Computed values

Nb6RuAu (Pm-3), Cu substituting for Ru, 1 in 4 / HSE06 / density of states within about 0.4 eV of the Fermi level: 0.690 states/eV per atom
Mg8Ru3RhIr2Au2 (Pm) / mBEEF (remark: doubtful: the average over energy may be far from the value at the Fermi level itself, and can even change the other way) / density of states within about 0.4 eV of the Fermi level: 0.761 states/eV per atom
HfTa2VC3 (R3m) / HISS / density of states within about 0.4 eV of the Fermi level: 0.374 states/eV per atom
ordered Sn0.5Ge0.25Si0.25 (Ama2), neutral Ge_i defect, supercell of 32 atoms / r2SCAN+SOC / density of states within about 0.4 eV of the Fermi level: 0.151 states/eV per atom
Hf4MoC5 (R-3m) / r2SCAN+SOC / density of states within about 0.4 eV of the Fermi level: 0.201 states/eV per atom
ordered ScTe0.5Se0.5(11-20) surface (P6_3/mmc), slab thickness = 3.9 Å / PBEsol / density of states within about 0.4 eV of the Fermi level: 0.820 states/eV per atom
TiPt9Pd2 (P4/mmm), neutral Va_Pd defect, supercell of 24 atoms / PBEsol / density of states within about 0.4 eV of the Fermi level: 1.044 states/eV per atom
La3NiIn5 (P31m) / HISS / density of states within about 0.4 eV of the Fermi level: 0.359 states/eV per atom
Nb12Pd3In (Pmmm), neutral Va_Nb defect (site 1 of 5), supercell of 32 atoms / PBEsol / density of states within about 0.4 eV of the Fermi level: 1.053 states/eV per atom
Mg5IrPd4 (P4/mmm) / HSE12 / density of states within about 0.4 eV of the Fermi level: 0.210 states/eV per atom
Hf2InTe4 (P2/m) / optB88-vdW / density of states within about 0.4 eV of the Fermi level: 0.451 states/eV per atom
palladium silicide (Pd2Si) (P31m), Co_Si defect (site 2 of 2), 1-in-9 replacement / LDA / density of states within about 0.4 eV of the Fermi level: 0.406 states/eV per atom / spin polarisation near the Fermi level: -23.69 % / net spin moment of the cell: 2.808 μB / largest spin moment on one atom: 1.877 μB